ordered Cd₀.₂₅Zn₀.₇₅S (space group P3m1), neutral V_S center (site 2 of 4), 32-atom cell, from the pure elements; DFT-PBE (remark: doubtful); E_form: 3.6 eV
AlInCO (space group P3m1), (11-20) surface, 8.7 Å film; DFT-PBEsol; surface energy per unit area: 0.3 J/m^2
sphalerite-type cadmium telluride, (110) surface, 7.0 Å film; DFT-PBE; surface energy per unit area: 0.2 J/m^2
Co₂PtCu (space group Pmmm); DFT-PBE; magnetic moment: 1.0 Bohr magnetons per atom
Al₂NP (space group R3m), (11-20) surface, 6.9 Å film; DFT-PBE; ionization energy: 5.3 eV
ordered Zr₀.₅Ti₀.₅N (space group R-3m), W_Zr center, 25% W; DFT-PBEsol; density of states N(E) averaged over approximately E_F ± 0.4 eV: 0.410 states/eV per atom
Ta₂NbGe₃Si₃ (space group C2); PET-OMat-S (machine-learned potential); polycrystalline shear modulus in the Voigt-Reuss-Hill approximation: 109.8 GPa; E_Hill: 269.8 GPa
HfSnO4 (space group Cmmm), (010) surface, 6.9 Å film; DFT-HSE06; electron affinity (EA): 4.5 eV